r2SCAN gives Co diffusion along the Σ17 (410)[001] symmetric tilt grain boundary in fcc Cu (remark: this method missed its lab check; may depend on the cell's width) an energy barrier for Co interstitial or interstitialcy migration along [1-40] of 1.25 eV.